DFT results

1. amorphous Al2O3 layer between (001)-oriented TaN electrodes with an additional 4.8 oxygen atoms per square nanometre, Al atom (bonded to 5 O at 1.93 to 2.13 Å and 1 C at 1.94 Å; bonded to the added C; 4.0 Å into the amorphous Al2O3 from the electrode's outer plane) at C on O's site (2.1 Å into the amorphous Al2O3 from the electrode's outer plane) in a stack: r2SCAN ΔSCF (remark: atoms' shifts narrowly missed their lab check; one small model of the interface; the stack has a lower, rebuilt form; the oxide's binding energies are probably too high) Al 2p BE (vs. EF, calibrated to one measured line) 74.53 eV
2. amorphous Al2O3 MIM capacitor with Mo(110) electrodes, Al atom (bonded to 2 O at 1.88 Å and 4 Mo at 2.66 to 3.09 Å; 2.2 Å into the amorphous Al2O3 from the electrode's outer plane) in a stack: r2SCAN ΔSCF (remark: atoms' shifts narrowly missed their lab check; one small model of the interface; the stack has a lower, rebuilt form; the oxide's binding energies are probably too high) Al 2p BE (vs. EF, calibrated to one measured line) 73.77 eV